Compound  Space group  expt.  Theory  Remark  Formation enthalpy [eV per atom]
TaPtSi (tantalum platinum silicide)  F-43m, no. 216  -  DFT-r2SCAN  doubtful: it includes the strain energy of another functional's geometry  -0.4
SbNbBi2I2  P-6m2  -  DFT (LDA)  doubtful: it includes the strain energy of another functional's geometry  0.0
rock-salt ZrN  Fm-3m  formation enthalpy = -365.3 kJ/mol (298.15 K)  PET-MAD-S 1.6 (machine-learned potential)  -  -2.0
KTlF4 (potassium thallium fluoride)  I4/mcm, no. 140  -  PBEsol+D3(BJ)  doubtful: it includes the strain energy of another functional's geometry  -2.2
K3MoBr6 (potassium molybdenum bromide)  Fm-3m, no. 225  -  DFT-PBE  doubtful: it includes the strain energy of another functional's geometry  -1.5
intermetallic Ag2PdSn  P3m1, no. 156  -  PET-OMat-S (machine-learned potential)  -  -0.1
Pb4SSe3  Pmm2, no. 25  -  rev-vdW-DF2  -  -0.6
InGaAl2O6 (indium gallium aluminum oxide)  Pm, no. 6  -  DFT-PBEsol  -  -2.2